DFT results

Task: estimate the r²SCAN result for the 119Sn Mössbauer spectrum of MgCo4Sn6 (space group I-42m).
Answer: average Mössbauer isomer shift (IS) referenced to CaSnO3 or SnO2 1.92 mm/s

Q: What does r²SCAN give for the 119Sn Mössbauer spectrum of Sc2MgSn3 (space group C2/c)?
A: The average Mössbauer isomer shift (IS) referenced to CaSnO3 or SnO2 is 2.09 mm/s.

Task: estimate the r²SCAN result for the 119Sn Mössbauer spectrum of Ca4Ag5Sn3 (space group Cm).
Answer: average Mössbauer isomer shift (IS) referenced to CaSnO3 or SnO2 1.87 mm/s

Q: What does r²SCAN give for the Mössbauer hyperfine parameters of 119Sn in YCoSn3 (space group Cmmm, no. 65)?
A: The average Mössbauer isomer shift (IS) referenced to CaSnO3 or SnO2 is 1.87 mm/s.

Task: estimate the r²SCAN result for the Mössbauer hyperfine parameters of 119Sn in Zr18Co5Sn4 (space group Pm, no. 6).
Answer: average Mössbauer isomer shift (IS) referenced to CaSnO3 or SnO2 1.77 mm/s

Q: What does r²SCAN give for the Mössbauer hyperfine parameters of 119Sn in La3Pd2Sn2 (space group Pbcm, no. 57)?
A: The average Mössbauer isomer shift (IS) referenced to CaSnO3 or SnO2 is 1.74 mm/s.

Q: What does r²SCAN give for the Mössbauer hyperfine parameters of 119Sn in FeSn3 (space group I41/acd, no. 142)?
A: The average Mössbauer isomer shift (IS) referenced to CaSnO3 or SnO2 is 2.25 mm/s.

Q: What does r²SCAN give for the Mössbauer hyperfine parameters of 119Sn in Ca3GaAlSn2 (space group Imm2, no. 44)?
A: The average Mössbauer isomer shift (IS) referenced to CaSnO3 or SnO2 is 1.83 mm/s.

Q: What does r²SCAN give for the Mössbauer hyperfine parameters of 119Sn in BaSn3 (space group R-3m, no. 166)?
A: The average Mössbauer isomer shift (IS) referenced to CaSnO3 or SnO2 is 2.52 mm/s.

Task: estimate the r2SCAN+rVV10 result for the 119Sn Mössbauer spectrum of AgSn3Cl7 (space group P21).
Answer: average Mössbauer isomer shift (IS) referenced to CaSnO3 or SnO2 3.73 mm/s

Task: estimate the r2SCAN+rVV10 result for the Mössbauer hyperfine parameters of 119Sn in LaAgSn2Te4 (space group P2/m, no. 10).
Answer: average Mössbauer isomer shift (IS) referenced to CaSnO3 or SnO2 3.71 mm/s

Q: What does r²SCAN give for the Mössbauer hyperfine parameters of 119Sn in Ca2Pd2Sn3 (space group C2/m, no. 12)?
A: The average Mössbauer isomer shift (IS) referenced to CaSnO3 or SnO2 is 1.92 mm/s.

Q: What does r²SCAN give for the 119Sn Mössbauer spectrum of Sr3CaSn4O12 (space group Pm)?
A: The average Mössbauer isomer shift (IS) referenced to CaSnO3 or SnO2 is 0.06 mm/s.

Task: estimate the r²SCAN result for the 119Sn Mössbauer spectrum of SrRu3Sn6 (space group Cmcm).
Answer: average Mössbauer isomer shift (IS) referenced to CaSnO3 or SnO2 1.99 mm/s

Q: What does r²SCAN give for the Mössbauer hyperfine parameters of 119Sn in BaGa2Sn4 (space group Cmmm, no. 65)?
A: The average Mössbauer isomer shift (IS) referenced to CaSnO3 or SnO2 is 2.44 mm/s.

Task: estimate the r²SCAN result for the Mössbauer hyperfine parameters of 119Sn in Na2SnO3 (space group C2/c, no. 15).
Answer: average Mössbauer isomer shift (IS) referenced to CaSnO3 or SnO2 0.26 mm/s

Task: estimate the r2SCAN+rVV10 result for the Mössbauer hyperfine parameters of 119Sn in BaMgSnS4 (space group Fdd2, no. 43).
Answer: average Mössbauer isomer shift (IS) referenced to CaSnO3 or SnO2 1.28 mm/s

Q: What does r²SCAN give for the 119Sn Mössbauer spectrum of La2RhPd3Sn4 (space group P-4m2)?
A: The average Mössbauer isomer shift (IS) referenced to CaSnO3 or SnO2 is 1.73 mm/s.

Q: What does r²SCAN give for the 119Sn Mössbauer spectrum of Pr3Cu4Sn4 (space group Immm)?
A: The average Mössbauer isomer shift (IS) referenced to CaSnO3 or SnO2 is 1.75 mm/s.

Q: What does r²SCAN give for the 119Sn Mössbauer spectrum of Ca3AgSn2 (space group Pnma)?
A: The average Mössbauer isomer shift (IS) referenced to CaSnO3 or SnO2 is 1.92 mm/s.

Q: What does r²SCAN give for the Mössbauer hyperfine parameters of 119Sn in La2Rh3Sn5 (space group Cmc21, no. 36)?
A: The average Mössbauer isomer shift (IS) referenced to CaSnO3 or SnO2 is 1.92 mm/s.

Q: What does r2SCAN+rVV10 give for the 119Sn Mössbauer spectrum of KSn3Br7 (space group C2/m)?
A: The average Mössbauer isomer shift (IS) referenced to CaSnO3 or SnO2 is 4.21 mm/s.

Q: What does r²SCAN give for the Mössbauer hyperfine parameters of 119Sn in FeSn2 (space group Fddd, no. 70)?
A: The average Mössbauer isomer shift (IS) referenced to CaSnO3 or SnO2 is 2.27 mm/s.

Task: estimate the r2SCAN+rVV10 result for the Mössbauer hyperfine parameters of 119Sn in Sn2WO5 (space group P21/c, no. 14).
Answer: average Mössbauer isomer shift (IS) referenced to CaSnO3 or SnO2 3.16 mm/s

Task: estimate the r²SCAN result for the Mössbauer hyperfine parameters of 119Sn in Sn5F12 (space group P21/c, no. 14).
Answer: average Mössbauer isomer shift (IS) referenced to CaSnO3 or SnO2 2.94 mm/s

Q: What does r²SCAN give for the Mössbauer hyperfine parameters of 119Sn in Ti6Sn5 (space group P63/mmc, no. 194)?
A: The average Mössbauer isomer shift (IS) referenced to CaSnO3 or SnO2 is 1.83 mm/s.

Task: estimate the r²SCAN result for the Mössbauer hyperfine parameters of 119Sn in Ca2NiCuSn4 (space group Amm2, no. 38).
Answer: average Mössbauer isomer shift (IS) referenced to CaSnO3 or SnO2 1.89 mm/s

Q: What does r²SCAN give for the 119Sn Mössbauer spectrum of Sc4Mo2Sn3C3 (space group C2/c)?
A: The average Mössbauer isomer shift (IS) referenced to CaSnO3 or SnO2 is 2.11 mm/s.

Task: estimate the r2SCAN+rVV10 result for the Mössbauer hyperfine parameters of 119Sn in Sn3Te2S (space group Immm, no. 71).
Answer: average Mössbauer isomer shift (IS) referenced to CaSnO3 or SnO2 3.59 mm/s

Task: estimate the r2SCAN+rVV10 result for the Mössbauer hyperfine parameters of 119Sn in Sn3Bi (space group Fm-3m, no. 225).
Answer: average Mössbauer isomer shift (IS) referenced to CaSnO3 or SnO2 2.89 mm/s

Task: estimate the r²SCAN result for the Mössbauer hyperfine parameters of 119Sn in MgPdSn3 (space group C2/m, no. 12).
Answer: average Mössbauer isomer shift (IS) referenced to CaSnO3 or SnO2 2.41 mm/s

Q: What does r²SCAN give for the Mössbauer hyperfine parameters of 119Sn in Sc2CoCuSn2 (space group P3m1, no. 156)?
A: The average Mössbauer isomer shift (IS) referenced to CaSnO3 or SnO2 is 1.61 mm/s.